DFT results

AuAg2PS4 [C2]; r2SCAN+rVV10; net magnetic moment μ: 0.00 Bohr magnetons per atom
Ir3Os6Ta [P21/m]; PBE; net magnetic moment μ: 0.00 Bohr magnetons per atom
V4Li2O11 [C2/m]; r2SCAN+rVV10; net magnetic moment μ: 0.00 Bohr magnetons per atom
Sr3P2S8 [P-3]; r2SCAN+rVV10; net magnetic moment μ: 0.00 Bohr magnetons per atom
CoNaCsO3 [P21]; r2SCAN+rVV10; net magnetic moment μ: 0.00 Bohr magnetons per atom
TaLaRa2O6 [P-3m1]; r2SCANh; net magnetic moment μ: 0.00 Bohr magnetons per atom
Ga3Au7Ni2 [Pmmm]; r2SCAN; net magnetic moment μ: 0.00 Bohr magnetons per atom
cubic europium difluoride; r2SCAN (remark: the magnetic order is undecided); net magnetic moment μ: 2.33 Bohr magnetons per atom
CeNiSn [F-43m]; PBE; net magnetic moment μ: 0.00 Bohr magnetons per atom
Cr2MnO6 [C2/m]; r2SCAN; net magnetic moment μ: 0.00 Bohr magnetons per atom
Cu2MoSe4 [P-42c]; r2SCAN+rVV10; net magnetic moment μ: 0.00 Bohr magnetons per atom
ZnCuNi2 [P4/mmm]; r2SCAN; net magnetic moment μ: 0.00 Bohr magnetons per atom
HgPb2F6 [P31c]; PBEsol; net magnetic moment μ: 0.00 Bohr magnetons per atom
Ni2Ta2SiP [P21/m]; PBE; net magnetic moment μ: 0.00 Bohr magnetons per atom
Ni4MgO8 [R-3m]; r2SCAN+U; net magnetic moment μ: 0.00 Bohr magnetons per atom
ZrMg5 [P-62m]; r2SCAN; net magnetic moment μ: 0.00 Bohr magnetons per atom
TiAgBS4 [Cmcm]; r2SCAN; net magnetic moment μ: 0.00 Bohr magnetons per atom
PtNi2O4 [Cmmm]; r2SCAN; net magnetic moment μ: 0.00 Bohr magnetons per atom
MnNbSbO6 [P312]; r2SCAN+U; net magnetic moment μ: 0.00 Bohr magnetons per atom
LiKS [P4/nmm]; HSEsol; net magnetic moment μ: 0.00 Bohr magnetons per atom
Lu3CsO4F2 [P-3m1]; HSEsol; net magnetic moment μ: 0.00 Bohr magnetons per atom
BeLiAs [F-43m]; r2SCAN+rVV10; net magnetic moment μ: 0.00 Bohr magnetons per atom
Mn5O8 [C2/m]; r2SCAN+rVV10; net magnetic moment μ: 0.00 Bohr magnetons per atom
CeCuGa [Pnma]; r2SCAN; net magnetic moment μ: 0.00 Bohr magnetons per atom